Calculated properties

PBEsol on HSE06 geometries gives the N-Se pair (N_Si–Se_Si) in silicon (Si) (charge 0, spin 1/2, about C3v symmetry, nucleus: Si with 1 N at 1.83 Å and 3 Si at 2.36 to 2.43 Å, 4.62 Å from the atom with the most spin, mean of 3 alike) (remark: the cell is far too small for this state; sensitive to the k-mesh) a Voronoi spin population of the atom of 0.019 electrons.